Task: estimate the DFT-r2SCAN result for monoclinic TaAlSrO5 (C2/c).
Answer: mass density 5.87 g/cc, energy relative to competing phases 9 meV per atom and cohesive energy per atom 6.76 eV atom⁻¹

Task: estimate the RPBE result for a (10-17) slab of rhombohedral Zr2Hf2N3 (R-3m).
Answer: ΔE_ads of undissociated N2 at the RPBE level -2.32 eV

Task: estimate the r²SCAN+rVV10 result for tetragonal Bi5Sr8As (I-4).
Answer: K0 34 GPa

Task: estimate the RPBE result for the (100) surface of cubic perovskite BaMoO3 (Pm-3m).
Answer: ΔE_ads of undissociated N2 at the RPBE level -0.65 eV

Q: What does the study of doping limits (r²SCAN, against HSE06's band edges) give for monoclinic Ti2In2O7 (C2/m)?
A: The n-type Fermi-level pinning position below the conduction band edge is 0.30 eV and the p-type Fermi-level pinning energy above the valence-band maximum is 2.09 eV.

Q: What does DFT-r2SCAN give for BaGaBi2 (C2/c)?
A: The mass density is 7.75 g/cc, the energy relative to competing phases is 54 meV per atom, the cohesive energy per atom is 2.94 eV atom⁻¹ and the density of states at the Fermi level is 0.42 per eV per atom.

Q: What does r²SCAN+rVV10 give for a (100) slab of monoclinic Sn5Se7 (C2/m)?
A: The specific surface energy is 0.29 J m⁻².

Q: What does DFT-r2SCAN give for tetragonal SnCd2SiP4 (I-4)?
A: The shear modulus of elasticity is 36 GPa and the modulus of elasticity in tension is 93 GPa.

Task: estimate the r²SCAN+rVV10 result for orthorhombic AgKTe (Pnma).
Answer: net spin moment 0.00 μB per atom

Task: estimate the DFT-HSE06 result for orthorhombic NbTaO4 (Cmmm).
Answer: calculated band gap Eg 0.00 eV

Task: estimate the r²SCAN+rVV10 result for monoclinic NaRbTe5 (Cm).
Answer: formation enthalpy -0.53 eV atom⁻¹

Q: What does r²SCANh give for Ga3SiCN3 (Pm)?
A: The formation enthalpy is -0.62 eV atom⁻¹.

Q: What does DFT-HSE06 give for tetragonal Ag2BaSiSe4 (I-42m)?
A: The calculated smallest valence-to-conduction band separation at the same k-point is 1.86 eV and the calculated band gap with SOC is 1.22 eV.
In the lab, Ag2BaSiSe4 (I-42m) shows a band gap of 1.83 eV (tetragonal).

Q: What does DFT-r2SCAN give for orthorhombic Tm2BaO4 (Pnma)?
A: The formation enthalpy is -3.68 eV atom⁻¹.

Task: estimate the DFT-r2SCAN result for monoclinic AuSi15C16 (Cm).
Answer: formation enthalpy -0.09 eV atom⁻¹

Task: estimate the G0W0 from r²SCAN result for monoclinic Ti3Pb2O8 (C2/m) (start: r²SCAN).
Answer: minimum direct gap from r²SCAN-based G₀W₀ 3.38 eV and minimum direct gap minus fundamental gap from G0W0 on top of r2SCAN 0.18 eV

Q: What does DFT-r2SCAN give for orthorhombic Tl3Mg3Sc2 (Pmmm)?
A: The K0 is 57 GPa.

Q: What does r²SCAN+rVV10 give for a neutral missing O atom in monoclinic SnPb3O5 (P21) (O-rich)?
A: The formation energy E_f is 2.36 eV.

Q: What does the study of doping limits (r²SCAN, against HSE06's band edges) give for tetragonal MgCu2GeTe4 (I-42m)?
A: The n-type Fermi-level pinning position below the conduction band edge is 0.42 eV.

Task: estimate the DFT-PBEsol result for tetragonal MoTi4Te4 (I4/m).
Answer: formation enthalpy -0.69 eV atom⁻¹

Q: What does DFT-r2SCAN give for the (211) surface of defect chalcopyrite CdGa2S4 (I-4)?
A: The specific surface energy is 0.58 J m⁻².

Task: estimate the DFT-r2SCAN result for trigonal V6Ta3C6O (P-31m) (treated as non-magnetic).
Answer: mass density 9.17 g/cc, cohesive energy per atom 7.00 eV atom⁻¹ and density of states at the Fermi level 0.46 per eV per atom

Q: What does DFT-r2SCAN give for a (301) slab of orthorhombic Pt3Sc2Sr (Pnma)?
A: The specific surface energy is 1.05 J m⁻².

Q: What does DFT-r2SCAN give for a (110) slab of orthorhombic IrV2B2 (Pnnm)?
A: The WF is 4.42 eV.